RhCsSe2 (R-3m, #166) by HSE → computed band gap 1.76 eV
Heusler SnNi2Hf(110) surface, 11.0-Å-thick slab by HSE → computed band gap 0.00 eV [lab value: bulk SnNi2Hf (Heusler, Fm-3m): band gap 0 eV (a metal, no gap)]